RPBE//rev-vdW-DF2 predicts that the reaction CH3CH2CH3* → CH3CH2CH2* + H* on Hf/N-terminated HfN(100) (remark: the program warned about an electronic state; the reactant is unbound in this method, so this means little) has an activation barrier from the adsorbed reactant of 1.44 eV.
r2SCAN+rVV10 gives the reaction Si-O + H2O → Si-OH + H-O of one molecule with one Si-O bond in amorphous SiO2 containing one OH for every six silicon atoms (simulated as Si36O75H6) (a single typical 1.62 Å bond between the attacked Si (bound to 4 O) and the leaving O (bound to 2 Si, bond angle 131°)) (remark: this method missed its lab check on reaction energies; the glass is a bond-switching model) a reaction energy (from the free gas and the empty glass, negative if favourable) of 0.41 eV.